First-principles data

When tetragonal erbium silver sulfide (ErAgS2) in I41md is calculated with r²SCAN, the high-frequency relative permittivity is 6.88, the index of refraction is 2.62, the optical birefringence is 0.128, the sub-gap reflectivity R is 0.201, the electronic polarizability αe is 13.6 Å³ per formula unit and the frequency of the highest polar LO mode is 325 1/cm. We ran HSE on rhombohedral InTe (indium(II) telluride) in R-3m and found that its high-frequency relative permittivity is 8.18, its index of refraction is 2.86, its optical birefringence is 0.133, its sub-gap reflectivity R is 0.232 and its electronic polarizability αe is 12.1 Å³ per formula unit. When monoclinic SnN2Se2 in C2/m is calculated with r2SCAN and r2SCAN+rVV10, the high-frequency relative permittivity is 5.33, the ε_ion is 4.34, the index of refraction is 2.31, the optical birefringence is 0.828, the sub-gap reflectivity R is 0.156 and the electronic polarizability αe is 17.4 Å³ per formula unit. We ran HSE on cubic intermetallic TaMnRuSn in F-43m and found that its high-frequency relative permittivity is 19.5, its index of refraction is 4.42, its optical birefringence is 0.000, its sub-gap reflectivity R is 0.398 and its electronic polarizability αe is 12.5 Å³ per formula unit. We ran HSE on monoclinic thallium lead chloride (TlPb2Cl5) in P21/c and found that its high-frequency relative permittivity is 4.45, its index of refraction is 2.11, its optical birefringence is 0.030, its sub-gap reflectivity R is 0.127 and its electronic polarizability αe is 27.7 Å³ per formula unit. We ran r2SCAN+rVV10 and HSE06 on tetragonal magnesium manganese gallium selenide (MgMnGa4Se8) in P-4 and found that its high-frequency relative permittivity is 6.00, its ε_ion is 2.80, its index of refraction is 2.45, its optical birefringence is 0.042, its sub-gap reflectivity R is 0.177 and its electronic polarizability αe is 51.9 Å³ per formula unit. We ran r²SCAN on tetragonal Bi2NdO4Cl in P4/mmm and found that its high-frequency relative permittivity is 5.17, its ε_ion is 25.0, its index of refraction is 2.27, its optical birefringence is 0.167, its sub-gap reflectivity R is 0.151 and its electronic polarizability αe is 19.4 Å³ per formula unit. When triclinic BaSb2F12 (barium hexafluoroantimonate) in P-1 is calculated with r2SCAN and r2SCAN+rVV10, the high-frequency relative permittivity is 2.22, the ε_ion is 3.54, the index of refraction is 1.49, the optical birefringence is 0.022, the sub-gap reflectivity R is 0.039 and the electronic polarizability αe is 14.3 Å³ per formula unit.